We ran one-shot HSE06 on r2SCAN+rVV10 orbitals and geometries on a free-standing (100) film of 6 cation layers cut from polar orthorhombic (Pca21) Hf0.5Zr0.5O2 (polar axis c, Hf and Zr in alternate planes, with 3 H2O taken up on each face per 26 Å² cell) (remark: not checked against measurements; some molecules are loosely bound and turn easily; sensitive to the arrangement of H; the k-mesh can miss a band edge) and found that its ionization energy (IE) of the surface toward which the polarization points is 6.16 eV, its ionization energy of the negative polar surface is 7.46 eV, its electron affinity E_vac − E_C on the side with positive bound polarization charge is 0.65 eV, its E_ea (negatively polarised face) is 1.95 eV and its calculated band gap (counting any surface states) is 5.5 eV.
When an unsupported slab model of β-Ga2O3(001) built from 6 cation layers of the C2/m crystal (indexed on a 12.2 × 3.0 × 5.8 Å cell, 2×1 cell, with 2 × (O replaced by NH) on each face per 37 Å² cell) is calculated with one-shot HSE06 on r2SCAN+rVV10 orbitals and geometries (remark: not checked against measurements; sensitive to the arrangement of H; the k-mesh can miss a band edge), the two-surface average ionization energy (IE) is 6.66 eV, the electron affinity χ (two-surface average) is 4.03 eV and the calculated band gap (counting any surface states) is 2.6 eV.